r2SCAN+rVV10 on r2SCAN geometries run on copper [Fm-3m], (111) cleavage with Ag replacing Cu atoms at the fracture plane, Ag areal density 2.01 nm⁻², i.e. 1 per 9 in-plane primitive cells, uncharged cell, interlayer spacing 2.06 Å at the cut (remark: the same calculation in r2SCAN missed its lab check) finished: change in the relaxed work of separation per Ag atom (its segregation energy from the crystal to the new surface, negative if it embrittles) = -0.56 eV, relative change in the relaxed work of separation (from the pure crystal's) = -4.9 %
LAK on r2SCAN geometries run on InN:C (P6₃mc) with [C] = 8.9×10²⁰ cm⁻³ (2.78% of In sites), neutral dopant array, unrelaxed cell (undoped r2SCAN lattice), site symmetry m, SOC off (remark: the same calculation in HSE06 missed its lab check) finished: Fermi level above the valence band edge = 1.675 eV, rise of the absorption edge = 1.483 eV, optical effective mass of the electrons = 0.473 m_e, unscreened plasma energy = 1.61 eV
HSE06 run on H interstitial near the o-HfO2(100)/a-Al2O3 interface, 1.5 Å into the orthorhombic HfO2 from interface 1, bonded to 1 Hf + 1 O at charge +1, bonded to 2 Hf at charge -1 (remark: one site in one model; a metastable level; the H stays a proton, with its electrons on the stack's own atoms; this method missed its lab check; includes rebonding) finished: vertical level above valence band of orthorhombic HfO2 (charge 0 to -1) = 6.06 eV, relaxation energy after the vertical transition (charge 0 to -1) = 3.45 eV, vertical level above valence band of orthorhombic HfO2 (charge -1 to 0) = 0.68 eV, relaxation energy after the vertical transition (charge -1 to 0) = 1.92 eV, mass-weighted displacement ΔQ between the charge states (0/-1) = 10.1 amu^½ Å
r2SCAN ΔSCF on r2SCAN+rVV10 geometries run on bare (100) face of TiN, surface Ti atom (bonded to 5 N, and to Cl of the adsorbate; level with the adsorbate-free surface's top heavy atom; one of 2 alike) beside intact adsorbed SOCl2, adsorbed at an areal density of 0.86/nm² (remark: its lab check passed, but had no case like this; partly dissociated, with a bond stretched by over 18%; at best metastable, as a reacted form is lower) finished: core-level Ti 2p3/2 binding-energy shift (relative to the substrate's own line) = 0.29 eV, initial-state part of the Ti 2p3/2 shift (relative to the substrate's own line) = 0.40 eV, final-state (screening) part of the Ti 2p3/2 shift (relative to the substrate's own line) = -0.11 eV